Task: estimate the r2SCAN meta-GGA result for a neutral Al vacancy in Ti4CrAlN2 (space group P-6m2) (32-atom cell, from the pure elements).
Answer: defect formation energy 3.18 eV

Task: estimate the DFT (PBEsol) result for B12SbP (space group R3m).
Answer: aggregate compressional wave velocity VP 10.56 km/s, isotropic aggregate VS 6.684 km/s and θD from the mean sound velocity 1035 K